{"compound": "Zr5CoPb3", "space_group": "P63/mcm", "system": "Al substituting for Co, 1 in 4", "method": "PBEsol", "near-Fermi-level density of states (DOS, window half-width ≈ 0.4 eV) [states/eV per atom]": 0.825}
{"compound": "HfTiIr2Co2Zn2", "space_group": "P-4m2", "system": "neutral Ir vacancy, 32-atom cell", "method": "HSE06", "near-Fermi-level density of states (DOS, window half-width ≈ 0.4 eV) [states/eV per atom]": 0.225}
{"compound": "Ba5Ge2Bi", "space_group": "Fmmm", "system": "Al substituting for Ge, 1 in 8", "method": "r²SCAN+SOC", "near-Fermi-level density of states (DOS, window half-width ≈ 0.4 eV) [states/eV per atom]": 0.510}
{"compound": "tetragonal Mo₁₀CuRhAl₄", "space_group": "I4̄2m", "method": "PBEsol", "near-Fermi-level density of states (DOS, window half-width ≈ 0.4 eV) [states/eV per atom]": 0.616, "ΔH_mix relative to Mo₅CuAl₂ (P4̄m2) and Mo₅RhAl₂ (P4̄m2) [meV per atom]": -6.150}
{"compound": "LaSc5Rh4", "space_group": "P4/mmm", "system": "neutral Rh vacancy (site 1 of 2), 40-atom cell", "method": "PBEsol", "near-Fermi-level density of states (DOS, window half-width ≈ 0.4 eV) [states/eV per atom]": 0.714}
{"compound": "tetragonal FeGa₂Se₄", "space_group": "I4̄2m", "method": "PBEsol", "near-Fermi-level density of states (DOS, window half-width ≈ 0.4 eV) [states/eV per atom]": 0.382, "spin polarization around the Fermi energy [%]": -83.45, "largest local magnetic moment (spin contribution) [μB]": 3.164}
{"compound": "rhombohedral V₃Mo₃Si₂", "space_group": "R32", "method": "r²SCAN+D3(BJ)", "near-Fermi-level density of states (DOS, window half-width ≈ 0.4 eV) [states/eV per atom]": 0.451}
{"compound": "Y8GaSe4S3", "space_group": "R-3m", "method": "PBEsol", "near-Fermi-level density of states (DOS, window half-width ≈ 0.4 eV) [states/eV per atom]": 0.367}
{"compound": "MgRh2Ni", "space_group": "I-4m2", "system": "neutral Mg-on-Rh antisite (site 1 of 2), 32-atom cell", "method": "optB86b-vdW", "near-Fermi-level density of states (DOS, window half-width ≈ 0.4 eV) [states/eV per atom]": 0.996}
{"compound": "monoclinic TaMo₃Ge₄Si₄", "space_group": "Pm", "system": "neutral Vac(Si) (next to 3 Ge, 3 Mo, 2 Si and 2 Ta), 24-atom cell", "method": "r2SCAN", "near-Fermi-level density of states (DOS, window half-width ≈ 0.4 eV) [states/eV per atom]": 0.383}
{"compound": "tetragonal LaTa₂Ru₃", "space_group": "P4/mmm", "system": "neutral Vac(La), 24-atom cell", "method": "MS-PBEl", "near-Fermi-level density of states (DOS, window half-width ≈ 0.4 eV) [states/eV per atom]": 0.591}
{"compound": "In5Ga2Sn4", "space_group": "C2/m", "method": "PBEsol", "near-Fermi-level density of states (DOS, window half-width ≈ 0.4 eV) [states/eV per atom]": 0.448}
{"compound": "tetragonal TaMnIr₂", "space_group": "P4/mmm", "system": "neutral Ta(Mn), 32-atom cell", "method": "MS-B86bl", "near-Fermi-level density of states (DOS, window half-width ≈ 0.4 eV) [states/eV per atom]": 0.650, "spin polarization around the Fermi energy [%]": -25.22, "total magnetic moment per cell [μB]": 12.97, "largest local magnetic moment (spin contribution) [μB]": 2.529}
{"compound": "Pd2AuGa2", "space_group": "P4/mbm", "method": "HSE06", "near-Fermi-level density of states (DOS, window half-width ≈ 0.4 eV) [states/eV per atom]": 0.239}
{"compound": "tetragonal Mg₆IrZn", "space_group": "I4/mmm", "system": "Pt(Ir), 20% Pt", "method": "PBEsol", "near-Fermi-level density of states (DOS, window half-width ≈ 0.4 eV) [states/eV per atom]": 0.319}
{"compound": "trigonal Sn₇Ge₆Si₃", "space_group": "P3m1", "system": "As(Sn) (site 5 of 7), 1 in 21", "method": "LDA", "near-Fermi-level density of states (DOS, window half-width ≈ 0.4 eV) [states/eV per atom]": 0.204}
{"compound": "TaCo6Al", "space_group": "P-6m2", "system": "neutral Ta-on-Co antisite (site 2 of 2), 24-atom cell", "method": "N12", "near-Fermi-level density of states (DOS, window half-width ≈ 0.4 eV) [states/eV per atom]": 1.292, "spin polarization around the Fermi energy [%]": -8.24, "total magnetic moment per cell [μB]": 3.89, "largest local magnetic moment (spin contribution) [μB]": 0.582}
{"compound": "tetragonal Hf₄Zr₈Ag₃Au", "space_group": "I4/mmm", "method": "SCAN+rVV10", "near-Fermi-level density of states (DOS, window half-width ≈ 0.4 eV) [states/eV per atom]": 0.828}
{"compound": "trigonal RuGa₂Al₆", "space_group": "P31m", "system": "neutral Vac(Al) (13-fold site), 27-atom cell", "method": "MVS", "near-Fermi-level density of states (DOS, window half-width ≈ 0.4 eV) [states/eV per atom]": 0.256}
{"compound": "Mg3Si2", "space_group": "P4/mbm", "system": "Ge substituting for Si, 1 in 16", "method": "WC", "near-Fermi-level density of states (DOS, window half-width ≈ 0.4 eV) [states/eV per atom]": 0.287}
{"compound": "BiTeSe4", "space_group": "P-1", "method": "r²SCAN+D3(BJ)", "near-Fermi-level density of states (DOS, window half-width ≈ 0.4 eV) [states/eV per atom]": 0.458}
{"compound": "hexagonal copper(II) sulfide", "system": "neutral Vac(Cu) (3-fold site), 36-atom cell", "method": "HSE12s", "near-Fermi-level density of states (DOS, window half-width ≈ 0.4 eV) [states/eV per atom]": 0.300}
{"compound": "monoclinic TaW₃S₇Se", "space_group": "Pm", "system": "neutral Se(W) (next to 5 S and 1 Se), 24-atom cell", "method": "rVV10", "near-Fermi-level density of states (DOS, window half-width ≈ 0.4 eV) [states/eV per atom]": 0.395}
{"compound": "keithconnite (Pd₂₀Te₇)", "system": "Pt(Pd) (site 3 of 4), 1 in 20", "method": "HSE06", "near-Fermi-level density of states (DOS, window half-width ≈ 0.4 eV) [states/eV per atom]": 0.328}
{"compound": "monoclinic Ti₅Ge", "space_group": "C2/m", "method": "r2SCAN", "near-Fermi-level density of states (DOS, window half-width ≈ 0.4 eV) [states/eV per atom]": 1.131}
{"compound": "tetragonal LaZn₂GaGe", "space_group": "P4/nmm", "method": "r²SCAN+D3(BJ)-ATM+SOC", "near-Fermi-level density of states (DOS, window half-width ≈ 0.4 eV) [states/eV per atom]": 0.209}
{"compound": "orthorhombic Sr₂MgGa₃Sn₄", "space_group": "C222", "system": "Zn(Sn) (site 1 of 3), 1 in 12", "method": "r2SCAN", "near-Fermi-level density of states (DOS, window half-width ≈ 0.4 eV) [states/eV per atom]": 0.329}
{"compound": "orthorhombic LaRhAgGa₂", "space_group": "Cmme", "method": "r2SCAN", "near-Fermi-level density of states (DOS, window half-width ≈ 0.4 eV) [states/eV per atom]": 0.505}
{"compound": "Hf2Zr2Al3", "space_group": "P6/mmm", "system": "Nb substituting for Zr, 1 in 12", "method": "r²SCAN+SOC", "near-Fermi-level density of states (DOS, window half-width ≈ 0.4 eV) [states/eV per atom]": 0.525}
{"compound": "orthorhombic Cr₃Au₅", "space_group": "Cmmm", "method": "r2SCAN", "remark": "not the ground state", "near-Fermi-level density of states (DOS, window half-width ≈ 0.4 eV) [states/eV per atom]": 0.557, "spin polarization around the Fermi energy [%]": 42.41, "largest local magnetic moment (spin contribution) [μB]": 3.997}
{"compound": "Ca3Cu2Zn2Sb4", "space_group": "P-3m1", "system": "Cd substituting for Zn, 1 in 6", "method": "HSE06", "remark": "doubtful: the average over energy may be far from the value at the Fermi level itself, and can even change the other way", "near-Fermi-level density of states (DOS, window half-width ≈ 0.4 eV) [states/eV per atom]": 0.022}
{"compound": "anti-ThCr2Si2-type La₂BiO₂", "system": "S(O), 1 in 10", "method": "AM05", "near-Fermi-level density of states (DOS, window half-width ≈ 0.4 eV) [states/eV per atom]": 0.186}